[r2SCAN+rVV10] o-ZrO2 (Pca2₁, polar), (111) thin film, -3% epitaxial strain, lowest unconstrained path found for ferroelectric switching of 32 f.u.: VTS per cation = 32.73 Å^3, calculated band gap (at the transition state) = 4.49 eV
[B2GP-PLYP-D3(BJ)//ωB97X-D3(BJ)] gas-phase dissociative ionization e⁻ + CoCl2(PMe3) → CoCl2 + PMe3⁺ + 2 e⁻ (remark: not checked against measurements): thermochemical onset at 0 K = 9.05 eV
[r2SCAN-D4//ωB97X-D3(BJ)] gaseous BCl2I, name: dichloroiodoborane: first adiabatic ionization energy = 9.60 eV
[HSE06] N vacancy near the heterointerface of Al0.25Ga0.75N grown pseudomorphically on GaN(0001), interface 1: Ga-polar GaN(0001) in contact with Al0.25Ga0.75N, site 3.5 Å into Al0.25Ga0.75N with 1 Al and 3 Ga neighbours (remark: one site in one model; this method missed its lab check): 69Ga isotropic hyperfine interaction at the main spin-bearing atom, charge state 0 = 1438.6 MHz
[binary-encounter-Bethe (BEB) theory on Hartree-Fock orbitals with an ωB97M-V threshold] gaseous Se(NMe2)2, name: bis(dimethylamido)selenium (remark: not checked against measurements): total electron-impact ionization cross section at the peak = 19.4 Å², electron energy at the peak of the ionisation cross section = 72 eV
[HSE06] diamond cubic Si (Fd-3m), complex of an iron interstitial defect and aluminum on a lattice site (Fe_i–Al_Si), charge +1, spin 2, about Cs symmetry, nucleus: Si with 4 Si at 2.36 to 2.41 Å and 1 Fe at 2.73 Å, 2.73 Å from the atom with the most spin (remark: the isotropic part lacks core polarization): ²⁹Si A-tensor principal component of least magnitude = -4.18 MHz, ²⁹Si A-tensor principal component of second-largest magnitude = -5.27 MHz, largest-magnitude principal value of the ²⁹Si hyperfine tensor = -8.68 MHz
[LAK] Ca2Ag7 (Cmcm), r²SCAN geometry, b < a < c setting: specific Sharvin conductance, (111) plane = 0.450 ×10¹⁵ S/m²
[HSE06 on r2SCAN geometries] amorphous In-Ga-Zn oxide (In:Ga:Zn = 2:2:1), In atom (bonded to 5 O; 3.26 Å from the defect) at interstitial H (charge -1; as a hydroxyl; nearest metals Ga at 2.4 Å, In at 2.4 Å, Zn at 2.5 Å, Zn at 2.7 Å and In at 3.1 Å) (remark: such values missed their lab check, which had only other elements; a learned potential made the glass; metals trap two of the electrons, and in HSE06 such forms are almost never as stable as charge +1; includes a lasting rearrangement of the glass): ¹¹⁵In nuclear quadrupole coupling constant (C_Q) = -313 MHz
[HSE06] a regular As-As bond near the interface of Al2O3 on As-terminated In0.5Ga0.5As(001), 1.2 Å into the In0.5Ga0.5As from interface 1, the upper As-terminated (001) face of In0.5Ga0.5As against Al2O3 (remark: one site in one model; shallow levels aren't counted): stable charge from the valence band maximum to the conduction band minimum of In0.5Ga0.5As = 0.00 e
[HSE06 ΔSCF on r2SCAN+rVV10 geometries] α-cristobalite SiO2(101) with 4.9 single silanols per nm², Cl atom (bonded to B; accepting an H bond from O; one of 2 alike) of intact adsorbed BCl3, coverage 0.61 per nm² (remark: not checked against measurements): ΔEB(Cl 2p3/2) relative to B-bonded Cl in BCl3 gas = -1.87 eV
[PBEsol] HfO2 in the polar orthorhombic Pca2_1 structure doped with Si at 3.12% of cation sites and containing uncompensated O vacancies at 3.12% of O sites, fully relaxed, one Hf31SiO62 SQS, uniform switching through the tetragonal P4_2/nmc structure (remark: not checked against measurements; the tetragonal structure is distorted): ΔEsw (switching barrier) = 64.3 meV per formula unit, energy of the polarization-reversed state with respect to the starting state, for a fixed dopant arrangement = 16.4 meV per formula unit, half the switched polarization along c = 51.8 μC/cm²
[r2SCAN+rVV10] bare Cu(111), reaction Si(nBu)(OH)3 → C4H11O3Si* + H* (by O-H scission; Si(nBu)(OH)3 = butyltrihydroxysilane), 0.88 nm² cell (remark: crowded by its periodic images): dTS(O–H) of the bond cleaved in the reaction = 1.44 Å, lower bound on the imaginary frequency along the reaction coordinate at the transition state = 1175 cm⁻¹, zero-point correction to the activation energy measured from the separated reactants = -0.21 eV